Simulation summary

DFT-r2SCAN gives In$_6$Bi [R$\bar{3}$] an unscreened plasma frequency of 7.95 eV, a Fermi-surface rms average of v$_F$ of 12.3 ×10⁵ m/s, a figure of merit ρ$_{0λ}$ of 10.0 ×10⁻¹⁶ Ω m², a ħω_p,min of 7.92 eV, a highest plasma frequency ω$_p$ in any direction of 7.99 eV and an electrical resistivity times electron mean free path (ρ·λ) for transport along the best axis of 9.78 ×10⁻¹⁶ Ω m².
r2SCAN+rVV10 gives Ba$_2$SrYSe$_4$ [P2/m] an unscreened plasma frequency of 3.19 eV, a Fermi-surface rms average of v$_F$ of 6.85 ×10⁵ m/s, a figure of merit ρ$_{0λ}$ of 33.4 ×10⁻¹⁶ Ω m², a ħω_p,min of 2.99 eV, a highest plasma frequency ω$_p$ in any direction of 3.36 eV and an electrical resistivity times electron mean free path (ρ·λ) for transport along the best axis of 30.9 ×10⁻¹⁶ Ω m².